First-principles data

At the DFT (LDA) level, PdNi2Ir3Sc6 (Cmmm, orthorhombic) shows a density of states within about 0.4 eV of the Fermi energy of 0.585 states/eV per atom. At the PET-OMAD-S (machine-learned potential) level, wolframite-type scandium niobate (P2/c, monoclinic) shows a bulk modulus K of 166 GPa. According to DFT-HSE06, Mg3CdSe4 (R-3m, rhombohedral) has a theoretical bandgap energy of 1.88 eV. At the mBEEF level, Y2TeH4 (R-3m) (remark: doubtful) shows an effective mass of electrons of 0.64 mₑ. At the PBE0 level, AgScSe2 (P-3m1, trigonal) (at 2 GPa) shows a theoretical bandgap energy of 1.86 eV. At the WC level, Au5RhCr2 (I4/mmm, tetragonal) shows a density of states within about 0.2 eV of the Fermi energy of 0.698 states/eV per atom, a spin polarization near E_F of 75.01 % and a highest spin magnetic moment among all atomic sites of 3.556 μB. At the TASK level, Ca2HgF6 (Immm) (+2.4% biaxial strain in the (001) plane) shows a theoretical smallest direct gap of 5.005 eV. At the r2SCAN+rVV10 level, AlCuPt2 (P4/mmm, tetragonal) shows a volume per atom of 13.6 A^3/atom. According to DFT-HSE06, NbTi2MoB4 (Amm2) has an enthalpy of formation of -0.92 eV atom⁻¹. According to GFN1-xTB (tight binding), Ti5HfC3 (P31m, trigonal) has a lowest optical-branch frequency at the BZ center (negative for an imaginary mode) of 142.3 cm⁻¹. According to DFT (LDA), Ga2AlNAs2 (Imm2, orthorhombic) (+2.25% uniaxial strain along [100], other dimensions held) has a strain energy per atom of 5.220 meV/atom and a uniaxial stress (tension positive) of 4.253 GPa. At the AM05 level, Sc2MgZn (P4/mmm) (remark: doubtful) shows a mean Fermi speed of 2.014 10⁵ m/s. At the optB88-vdW level, SrHfN2 (P4/nmm) (on the lattice of SrTiN2) shows a theoretical bandgap energy of 1.26 eV. At the rVV10 level, AgAl3Ba2 (R-3m, rhombohedral) shows a density of states within about 0.2 eV of the Fermi energy of 0.570 states/eV per atom. At the optPBE-vdW level, Mn2Fe2PdCo (P2/m) shows a density of states within about 0.2 eV of the Fermi energy of 1.155 states/eV per atom, a spin polarization near E_F of -0.34 % and a highest spin magnetic moment among all atomic sites of 3.036 μB. At the HISS+SOC level, MgAgLiSiSe3Te (P1, triclinic) shows a theoretical smallest direct gap of 2.669 eV and a direction-averaged hole mass m_h (harmonic mean) of 0.892 mₑ.